DFT results

CrSiTe₃ in R3̄, calculated at 600 K by r²SCAN+rVV10 → κ_L along a in a single 100 nm grain 4.8 W/(m K), lattice thermal conductivity along the b axis within a single 100 nm grain 4.8 W/(m K), single-grain lattice thermal conductivity κ_l (c axis, 100 nm grain) 0.51 W/(m K)
Bi4Ta2O11 in P-1, at 300 K by r2SCAN → κ_L along a in a single 100 nm grain 1.3 W/(m K), lattice thermal conductivity along the b axis within a single 100 nm grain 1.8 W/(m K), single-grain lattice thermal conductivity κ_l (c axis, 100 nm grain) 1.2 W/(m K)
Ba₃AlS₄Cl in Pnma, calculated at 300 K by r²SCAN+rVV10 → κ_L along a in a single 100 nm grain 0.65 W/(m K), lattice thermal conductivity along the b axis within a single 100 nm grain 0.78 W/(m K), single-grain lattice thermal conductivity κ_l (c axis, 100 nm grain) 0.66 W/(m K)
AsP in R3̄m, calculated at 600 K by r²SCAN+rVV10 (remark: metallic, and in good metals electrons carry most of the heat; the lattice part leaves out scattering by electrons, so may be too high) → κ_L along a in a single 100 nm grain 9.5 W/(m K), lattice thermal conductivity along the b axis within a single 100 nm grain 9.5 W/(m K), single-grain lattice thermal conductivity κ_l (c axis, 100 nm grain) 0.38 W/(m K)